DFT results

[MACE-MPA-0 (machine-learned potential)] Ti₄Nb₃C₃N₄ (I4mm): heat of formation = -1.19 eV/atom